DFT results

| Crystal | Space group | Theory | Remark | Mean distance between the zirconium site and the 6 closest atoms [Å] |
|---|---|---|---|---|
| monoclinic Zr$_{2}$TiSe$_{4}$Te$_{2}$ | #12 | r2SCAN+D3(BJ) | - | 2.781 |
| monoclinic BaZrAs$_{2}$O$_{8}$ | #12 | HSE06 | - | 2.078 |
| Na2Li2ZrO4 | C2/m | r²SCAN | - | 2.125 |
| orthorhombic zirconium tin oxide (ZrSn$_{3}$O$_{8}$) | #47 | r²SCAN | doubtful: two programs disagree under PBEsol | 2.091 |
| monoclinic ordered ZrTe$_{0.75}$Se$_{0.25}$ | #5 | r²SCAN | - | 2.885 |
| monoclinic ordered Hf$_{0.5}$Zr$_{0.5}$SSe | #12 | r2SCAN+rVV10 | - | 2.642 |
| monoclinic ZrSnS$_{2}$Se$_{2}$ | #6 | r2SCAN+rVV10 | - | 2.647 |
| Zr2TaSe4Te2 | C2/m | rVV10 | - | 2.787 |
| monoclinic zirconium tin oxide (ZrSnO$_{4}$) | #14 | r²SCAN | doubtful: two programs disagree under PBEsol | 2.106 |